{"compound": "NbSiC2", "space_group": "P63mc", "system": "(10-10) surface, 8.2 Å film", "method": "r2SCAN meta-GGA", "E_surf [J/m2]": 1.58}
{"compound": "α-cristobalite germanium dioxide", "space_group": "P41212, #92", "system": "(001)-oriented surface, thickness t = 18.0 Å", "method": "r2SCAN meta-GGA", "E_surf [J/m2]": 1.68}
{"compound": "tetragonal lithium indium oxide", "system": "(100)-oriented surface, thickness t = 8.7 Å", "method": "MACE-MPA-0 (machine-learned potential)", "E_surf [J/m2]": 0.70}
{"compound": "cadmium mercury telluride Cd3Hg2Te5", "space_group": "I-4m2, #119", "system": "(100)-oriented surface, thickness t = 9.2 Å", "method": "PBE+D4", "remark": "doubtful: it includes the strain energy of another functional's geometry", "E_surf [J/m2]": 0.31}
{"compound": "Fe-Sn compound Fe3Sn", "space_group": "P63/mmc, #194", "system": "(0001)-oriented surface, thickness t = 6.4 Å", "method": "DFT (PBEsol)", "E_surf [J/m2]": 1.68}
{"compound": "sinoite (disilicon dinitride oxide)", "system": "(010)-oriented surface, thickness t = 5.5 Å", "method": "PET-OMAD-S+D3(BJ) (machine-learned potential)", "E_surf [J/m2]": 2.38}
{"compound": "Ge1 Si1 W1", "space_group": "Cm, #8", "system": "(010)-oriented surface, thickness t = 9.2 Å", "method": "DFT-LDA", "remark": "doubtful: it includes the strain energy of another functional's geometry", "E_surf [J/m2]": 2.28}
{"compound": "NaCl-type lithium hydride", "system": "(001)-oriented surface, thickness t = 16.1 Å", "method": "PBEsol+D3(BJ)", "remark": "doubtful: it includes the strain energy of another functional's geometry", "E_surf [J/m2]": 0.77}
{"compound": "Nb-Ru-Al compound NbRu3Al2", "space_group": "P-3m1, #164", "system": "(10-10)-oriented surface, thickness t = 11.3 Å", "method": "DFT (PBE)", "E_surf [J/m2]": 2.50}
{"compound": "orthorhombic lanthanum tantalate", "system": "(010)-oriented surface, thickness t = 15.0 Å", "method": "PET-OMAD-S (machine-learned potential)", "E_surf [J/m2]": 0.46}
{"compound": "Cu-Sn compound CuSn4", "space_group": "Ccce, #68", "system": "(110)-oriented surface, thickness t = 8.5 Å", "method": "DFT (PBE)", "E_surf [J/m2]": 0.40}
{"compound": "AlAs (aluminum arsenide)", "system": "(110)-oriented surface, thickness t = 4.1 Å", "method": "DFT-LDA", "remark": "doubtful: it includes the strain energy of another functional's geometry", "E_surf [J/m2]": 0.74}
{"compound": "BaZrO3", "space_group": "I4/mcm", "system": "(100) surface, 9.0 Å film", "method": "DFT (PBE)", "E_surf [J/m2]": 1.08}
{"compound": "TiGeO4", "space_group": "Cmmm", "system": "(010) surface, 12.9 Å film", "method": "SevenNet-0+D3(BJ) (machine-learned potential)", "E_surf [J/m2]": 1.03}
{"compound": "iridium palladium nickel germanide IrPd2NiGe2", "space_group": "P4/nmm, #129", "system": "(100)-oriented surface, thickness t = 7.4 Å", "method": "DFT (PBEsol)", "E_surf [J/m2]": 1.60}
{"compound": "rutile HfO2", "space_group": "P42/mnm", "system": "(001) surface, 4.8 Å film", "method": "DFT-LDA", "E_surf [J/m2]": 2.67}